Simulation summary

SrTlO6I (P312) (-3% uniaxial strain along [1-100]) was studied in DD-r2SCANH, where its calculated smallest direct gap equals 4.673 eV.
Within SevenNet-l3i5 (machine-learned potential), monoclinic MgHg₇O₈ (Cm, No. 8) is found to have a lowest optical phonon at the zone centre (negative if imaginary) of -25.74 cm⁻¹.
Within PBEsol, trigonal KMoOsO₆ (P312, No. 149) (remark: doubtful) is found to have a volume of 15 Å³ per atom.
Within MACE-MPA-0 (machine-learned potential), tetragonal Ag₄Ir₅ (I4/mmm, No. 139) (remark: without LO-TO splitting) is found to have a highest zone-center phonon frequency of 158 cm⁻¹.
Within PBEsol, orthorhombic Zr₂Cr₂CN₃ (Imm2, No. 44) is found to have a volume of 10 Å³ per atom.
Within PBEsol+DMFT, tetragonal HfZnMn (I4mm, No. 107) is found to have a calculated band gap of 0.0 eV.
monoclinic Ba₂Mg₂Sb₃ (C2/m, No. 12) was studied in HSE06, where its calculated smallest direct gap equals 0.810 eV.
Within MACE-MPA-0 (machine-learned potential), monoclinic Cd₃Mg₃SSe₅ (Cm, No. 8) is found to have a formation energy of -0.9 eV per atom.